Calculations on TiMoW2Ge8 (Pm) with PBEsol yield a formation energy per atom of -0.18 eV per atom.
Calculations on ordered Mg₀.₇₅Zn₀.₂₅S₀.₇₅Se₀.₂₅ (Pmm2) with r2SCAN yield a formation energy per atom of -1.42 eV per atom.
With LDA, we obtain for titanium tantalum aluminum carbide (Ti₃Ta₃Al₂C₄) (P3m1) (remark: doubtful: it includes the strain energy of another functional's geometry) a formation energy per atom of -0.77 eV per atom.
Calculations on zirconium cobalt nickel silicide (ZrCoNiSi₂) (I4̄m2) with MACE-MPA-0 (machine-learned potential) yield a formation energy per atom of -0.81 eV per atom.
In the lab, TiO2 (P42/mnm) shows a formation enthalpy of -912.7 kJ/mol (rutile, 298 K). With MACE-MPA-0 (machine-learned potential), we obtain for rutile (titanium(IV) oxide) a formation energy per atom of -3.18 eV per atom.
With LAK, we obtain for CaSr₂AsBr₃ (P4/mmm) a formation energy per atom of -2.13 eV per atom.
With rev-vdW-DF2, we obtain for an isolated sheet of ordered WSe₀.₅Te₁.₅ (C2/m) (1 layer) a formation energy per atom of -0.08 eV per atom.
With TPSS, we obtain for lanthanum yttrium niobium oxide (La₃Y₃Nb₂O₁₄) (Pm) (remark: doubtful: it includes the strain energy of another functional's geometry) a formation energy per atom of -3.33 eV per atom.
Calculations on ordered In₀.₅Ga₀.₅P (P3m1) with PBEsol (remark: doubtful: it includes the strain energy of another functional's geometry) yield a formation energy per atom of -0.25 eV per atom.
With rVV10, we obtain for an isolated sheet of manganese selenophosphate (C2/m) (1 layer) (remark: not the ground state) a formation energy per atom of -0.11 eV per atom.
With SevenNet-0 (machine-learned potential), we obtain for SnCaGeO₅ (C2/c) a formation energy per atom of -2.13 eV per atom.
Calculations on Si₂GeN₄ (P2₁/m) with PET-OMAD-S (machine-learned potential) yield a formation energy per atom of -0.90 eV per atom.
Calculations on an isolated sheet of MoW₂S₃Se₃ (Cm) (1 layer) with PBE+D3(BJ) yield a formation energy per atom of -0.67 eV per atom.
In experiments on CoFe2O4 (Fd-3m), the formation enthalpy is -1087.4 kJ/mol (298 K). With PBE, we obtain for cobalt ferrite (Fd3̄m) (remark: doubtful: it includes the strain energy of another functional's geometry) a formation energy per atom of -1.17 eV per atom.
With PBEsol, we obtain for tantalum niobium carbide (Ta₅NbC₆) (P2/m) a formation energy per atom of -0.67 eV per atom.
With PET-MAD-S 1.6 (machine-learned potential), we obtain for ordered Zr₀.₅Ti₀.₅Se₁.₅Te₀.₅ (Pm) (remark: doubtful: it includes the strain energy of another functional's geometry) a formation energy per atom of -1.27 eV per atom.